DFT results

| formula | system | functional | remark | result |
|---|---|---|---|---|
| amorphous In2O3 | In atom (bonded to 6 O; to 5 O without the defect; 2.63 Å from the defect) at interstitial H (charge -1; as a hydroxyl; nearest metals In at 2.6 Å, In at 2.7 Å, In at 2.8 Å, In at 2.9 Å and In at 2.9 Å) | HSE06 on r2SCAN geometries | such values missed their lab check, which had only other elements; a learned potential made the glass; it may ionize in a larger cell; metals trap two of the electrons, and in HSE06 such forms are almost never as stable as charge +1; includes a lasting rearrangement of the glass | nuclear quadrupole interaction constant C_Q(¹¹⁵In) -350 MHz |
| sphalerite-structure ZnO:Ca (25 at.% of cations) | fully relaxed, single Zn36Ca12O48 SQS | DFT (LDA) | not checked against measurements | ΔE vs. wurtzite (B4) 41.1 meV per formula unit |